Computed values

At the r²SCAN+rVV10 level, In-doped, O-deficient tetragonal ZrO2 (P42/nmc) with In on 6.25% of cation sites and compensating vacancies on 1.56% of O sites (cell and ions relaxed to zero stress, single Zr30In2O63 SQS cell) shows an average dynamical charge of In, Born (transverse) of 3.64 e, an average dynamical charge of Zr, Born (transverse) of 5.42 e and an average dynamical charge of O, Born (transverse) of -2.70 e. According to r²SCAN+rVV10, In-doped monoclinic ZrO2 (P21/c) with In on 6.25% of cation sites and charge-compensating vacancies on 1.56% of O sites (Zr30In2O63 SQS supercell, one configuration, matched to the polar phase's (001) plane at 0% biaxial strain, own lowest-energy orientation) has an average dynamical charge of In, Born (transverse) of 3.56 e, an average dynamical charge of Zr, Born (transverse) of 5.27 e and an average dynamical charge of O, Born (transverse) of -2.62 e. According to r²SCAN+rVV10, monoclinic (P21/c) HfO2 with In on 12.5% of the cation sites and Nb on 12.5% of the cation sites (stress-free, one quasi-random Hf24In4Nb4O64 cell) has an average dynamical charge of In, Born (transverse) of 3.63 e, an average dynamical charge of Hf, Born (transverse) of 5.20 e, an average dynamical charge of Nb, Born (transverse) of 6.16 e and an average dynamical charge of O, Born (transverse) of -2.56 e. At the r²SCAN+rVV10 level, In-doped polar orthorhombic HfO2 (Pca2₁) with In on 6.25% of cation sites and charge-compensating vacancies on 1.56% of O sites (film orientation (111), +2% biaxial strain, Hf30In2O63 simulation cell, one quasi-random structure) shows an average dynamical charge of In, Born (transverse) of 3.58 e, an average dynamical charge of Hf, Born (transverse) of 5.17 e and an average dynamical charge of O, Born (transverse) of -2.57 e. At the r²SCAN+rVV10 level, polar orthorhombic (Pca21) HfO2 with In on 12.5% of the cation sites and Ta on 12.5% of the cation sites (stress-free, one quasi-random Hf24In4Ta4O64 cell) shows an average dynamical charge of In, Born (transverse) of 3.66 e, an average dynamical charge of Hf, Born (transverse) of 5.23 e, an average dynamical charge of Ta, Born (transverse) of 6.20 e and an average dynamical charge of O, Born (transverse) of -2.58 e. According to r²SCAN+rVV10, tetragonal (P42/nmc) HfO2 co-doped with 6.25 at.% In and 6.25 at.% Nb (cation basis) (cell and ions relaxed to zero stress, single Hf28In2Nb2O64 SQS cell) (remark: the tetragonal cell is distorted, and is tetragonal only on average) has an average dynamical charge of In, Born (transverse) of 3.58 e, an average dynamical charge of Hf, Born (transverse) of 5.26 e, an average dynamical charge of Nb, Born (transverse) of 6.06 e and an average dynamical charge of O, Born (transverse) of -2.60 e.